- ML ZrSe2 atop polar ML CuBiP2Se6, √3×√3 supercell stacked on 1×1 with a 30° rotation, lattice mismatch taken up by the polar layer, whose dipole points away from the ZrSe2 on its side without Cu: HSE06-D3(BJ) on r²SCAN+rVV10 geometries (remark: not checked against measurements) electrostatic potential step (vacuum above minus below) -0.352 V
- ML SnSe2 atop polar ML CuBiP2Se6, √3×√3 supercell stacked on 1×1 with a 30° rotation, lattice mismatch taken up by the polar layer, whose dipole points away from the SnSe2 on its side without Cu: HSE06-D3(BJ) on r²SCAN+rVV10 geometries (remark: not checked against measurements) electrostatic potential step (vacuum above minus below) -0.348 V
- monolayer GaSe-type AlSe on a polar α-In2Se3-type Ga2Se3 monolayer, 1×1/1×1, polar layer adapted to the lattice by strain, P toward GaSe-type AlSe, stacked on the fourfold-metal face: rev-vdW-DF2 (remark: not checked against measurements) electrostatic potential step (vacuum above minus below) 1.158 V
- H-WTe2 monolayer on a polar monolayer of CuInP2S6, √3×√3 on 1×1 cells, rotated by 30°, the polar layer strained to fit, the polar layer's dipole away from H-WTe2, which lies on its side without the Cu: HSE06-D3(BJ) on r²SCAN+rVV10 geometries (remark: not checked against measurements) electrostatic potential step (vacuum above minus below) -0.466 V